crystal & system & functional & remark & work function Φ at 14.8 nm⁻² [eV] & mean Bader partial charge summed over each adsorbate, at 14.8 adsorbates per square nanometer [e] \\
\hline
NH2 adsorbed on Pt(111) & surface cell area 1.29 nm² & rev-vdW-DF2 & a forced packing, past saturation; the thin slab's top layer has slid & 2.36 & -0.31 \\